According to r2SCAN meta-GGA, tetragonal Sc2Ge [P4/nmm, no. 129] has a principal component of the electric field gradient at the germanium site of -0.70 ×10²¹ V/m², an electric field gradient asymmetry η at the germanium nucleus of 0.00, a magnitude of the Ge quadrupole coupling constant of 3.31 MHz and a highest Ge NQR frequency of 0.551 MHz. According to r2SCAN meta-GGA, hexagonal CuFe3Zr3Ge2 [P-62m, no. 189] has a per-atom electron population of the occupied Ge(4s) states of 1.4, a centroid of the occupied Ge 4s PDOS (EF = 0) of -9.25 eV, a per-atom electron population of the occupied Ge(4p) states of 3.3 and a centroid of the occupied Ge 4p PDOS (EF = 0) of -3.08 eV. At the r2SCAN meta-GGA level, ScAg4 [I4/m] shows an imaginary dielectric function ε2 (interband only) at 0.5 eV of 13, an imaginary dielectric function ε2 (interband only) at 0.75 eV of 10, an imaginary dielectric function ε2 (interband only) at 1 eV of 15, an imaginary dielectric function ε2 (interband only) at 1.25 eV of 40, an imaginary dielectric function ε2 (interband only) at 1.5 eV of 38 and an imaginary dielectric function ε2 (interband only) at 2 eV of 19. At the r2SCAN meta-GGA level, tetragonal CuRh3Ca2As4 [P-4m2, no. 115] shows a ΔHf of -0.74 eV/atom. At the HSE06 hybrid DFT level, monoclinic C2H2F3KO4S [P21/c, no. 14] shows a theoretical energy band gap of 7.75 eV. According to r2SCAN+rVV10, γ-GeSe has a K/G of 1.50, a speed of longitudinal sound waves of 3.45 km/s, a vt of 2.05 km/s, an average sound speed v_avg of 2.27 km/s, a Debye temp. of 235 K and a κ_min of 0.51 W m-1 K-1. According to r2SCAN meta-GGA, ScCo6Zn6 [Immm] has a mean atomic volume of 13.2 A^3/atom. At the r2SCAN meta-GGA level, Dy2Co3Si5 [Ibam] shows an electronic DOS at the Fermi energy of 0.46 per eV per atom.